DFT results

Crystal	Space group	Case	Functional	Remark	Result
the gas-phase reaction CH2CCHC(CH2)OH → CH2CCHCCH + H2O	-	-	RPBE//PBE0-D3(BJ)	not checked against measurements	reaction enthalpy at 298 K 115.5 kJ/mol
pyridine adsorbed on amorphous HfO2 with 6.7 F per nm²	-	0.84 intact molecules per nm²	r²SCAN+rVV10	one small patch, and a learned potential made the glass; the surface is metastable, as it has a lower form	deformation energy of the surface 0.28 eV; deformation energy of the adsorbate 0.02 eV; interaction energy of the deformed adsorbate and surface -1.98 eV; nonlocal dispersion term of the adsorption energy -0.47 eV
W adatom on W(110), 3% biaxial tension	-	-	PBEsol	not checked against measurements	hopping diffusion barrier in the easiest direction 1.015 eV
h-BN on monolayer WSe2	-	W atom (bonded to 6 Se at 2.52 Å; 3.2 Å into the monolayer WSe2 from the interface) in a stack	HSE06 ΔSCF on HSE06+D3(BJ) geometries	atoms' shifts narrowly missed their lab check; one small model of the interface	core-level W 4f binding-energy shift (relative to the mean line inside the monolayer WSe2) 0.00 eV
N2H4(ad) → 2 NH2(ad) on Ru(0001) (NH precoverage: 9.8 nm⁻²)	-	cell cross-section 1.02 nm^2	optB88-vdW//rev-vdW-DF2	not checked against measurements; the layer rearranges into a higher form than its reference, and a lower one may exist	reaction energy (each species adsorbed separately) -1.02 eV
Si(110), with one H on each top Si atom	-	band of the bend of SiH bonded to three Si (2 modes per cell) at the reacting site before the step Si-H* + HfCl4 → Si-HfCl3* + HCl, 1.3 nm² cell	rev-vdW-DF2	not checked against measurements	infrared intensity (per cell, field normal to the surface) 1.2 km/mol
the aqueous cleavage of the Si-O bond of Si(OH)3-OSi(OH)3 (a cluster model of SiO2) by F⁻	-	1 further explicit water, etchant at 1 mol/L, associative path	LC-ωPBE-D3(BJ)/SMD//B3LYP-D4	this method missed its lab check; with so few waters the separated reactants lie too high, so the etchant seems too reactive	Gibbs energy of the reactant complex relative to the separated reactants (25 °C) -31.2 kJ/mol; Gibbs energy of the first transition state relative to the separated reactants (Si-F forms, 25 °C) -0.3 kJ/mol; Gibbs energy of the intermediate relative to the separated reactants (adduct, 25 °C) -17.4 kJ/mol; Gibbs energy of the second transition state relative to the separated reactants (Si-O breaks, 25 °C) 20.9 kJ/mol; Gibbs energy of the product complex relative to the separated reactants (25 °C) -1.9 kJ/mol
elementary step MoO2I2* → MoO2I* + I* on O-covered Mo(110) with 10.7 preadsorbed O atoms per nm²	-	cell cross-section 1.12 nm^2	r²SCAN+rVV10//rev-vdW-DF2	this method puts whole depositions too far uphill; the layer rearranges into a higher form than its reference, and a lower one may exist; it may split as it lands; the layer has a lower arrangement that the search missed	reaction energy (each species adsorbed separately) -0.66 eV
breaking of the germanium–germanium bond in Ge(GeH3)(OH)2-GeH3 (a molecular model of germanium) by H3PO4-assisted reaction with liquid water	-	direct reaction in 1 M etchant without forming an adduct, 3 extra explicit solvent waters	r²SCAN-D4/SMD//B3LYP-D4	this method missed its lab check; the change with temperature is unreliable; ωB97M-V's barriers for Ge and SiGe are far above those from measured etch rates	log10 of the Eyring rate per bond in s⁻¹ (80 °C, 1 mol/L of etchant) -7.3; log10 of the Eyring rate per bond in s⁻¹ (160 °C, 1 mol/L of etchant) -5.6
wurtzite AlN	P63mc, hexagonal	Al_N defect, charge -1, spin 1/2, about Cs symmetry, nucleus: Al with 4 N at 1.86 to 1.90 Å, 4.84 Å from the atom with the most spin, mean of 2 alike	PBEsol on HSE06 geometries	-	quadrupole coupling eQVzz/h of ²⁷Al 2.67 MHz; net spin on the atom (in its Voronoi cell) 0.008 electrons
In2O3 in the amorphous phase	-	O atom (bonded to 4 In at 2.11 to 2.44 Å), pristine structure from quench run 4	LAK on r²SCAN geometries	such values missed their lab check; a learned potential made the glass	quadrupole coupling C_Q of ¹⁷O -2.71 MHz
Ge(100)-(2×1), with one H on each dimer atom	-	SiH2Cl2 adsorbed, 1.28 nm² cell	transition-state theory on optB88-vdW//r²SCAN+rVV10	not checked against measurements	log10 of the rate constant of molecular desorption in s⁻¹ (150 °C) 12.5
gaseous SbOF3	-	name: trifluorooxoantimony	ωB97M-V//ωB97X-D3(BJ)	-	O 2p share of the orbital emptied by vertical ionization 89 %; Sb 5p share of the orbital emptied by vertical ionization 5 %; root-mean-square radius of the orbital emptied by vertical ionization 1.1 Å
the gas-phase dissociative ionization e⁻ + Si(NEt2)(OMe)2 → Si(NEt2)(OMe)⁺ + OCH3 + 2 e⁻	-	-	r²SCAN-D4//ωB97X-D3(BJ)	not checked against measurements	thermochemical threshold energy at 0 K 10.36 eV
Si monovacancy on the Si termination of CrB-type ZrSi(010)	-	most stable termination, unreconstructed	r2SCAN	not checked against measurements	effective formation energy (against the bulk, stoichiometric crystal at 300 °C) 1.50 eV
reaction (Cp)* → CHCHCHCHCH* on Al/Rh-terminated RhAl(110)	-	-	rev-vdW-DF2	-	C-C distance in the transition state (breaking bond) 2.14 Å; magnitude of the transition state's imaginary frequency (rigid slab) 431 cm-1; net Bader charge on the adsorbate in the transition state -1.03 e; zero-point correction to the forward barrier -0.10 eV